formula & space group & observed & theory & energy of formation [eV per atom] \\
\hline
Pb2V2O7 & P21/c & formation enthalpy = -509.9 kcal/mol (powder, 298.15 K, from the elements, solution calorimetry) & r2SCAN+U+rVV10 & -2.08 \\